DFT results

Task: estimate the PBEsol result for a neutral I vacancy in RbKBrI (P4/mmm) (32-atom cell).
Answer: net μ_spin per cell 1.001 Bohr magnetons and largest atomic spin magnetic moment 0.009 Bohr magnetons

Task: estimate the PBEsol result for Ir substituting for Cu in 2H-YCuO2 (P63/mmc) (25% Ir) (remark: doubtful: the moment doesn't fit the electron count, so bands are partly filled on this k-mesh).
Answer: net μ_spin per cell 1.156 Bohr magnetons and largest atomic spin magnetic moment 0.735 Bohr magnetons

Task: estimate the r2SCAN result for Se-site Mn (3-fold site) in Bi2Se3O10 (C2/c) (1 in 6).
Answer: net μ_spin per cell 3 Bohr magnetons and largest atomic spin magnetic moment 2.490 Bohr magnetons

Task: estimate the r2SCAN result for Cu-site Re in T′-phase La2CuO4 (1 in 5).
Answer: net μ_spin per cell 0.955 Bohr magnetons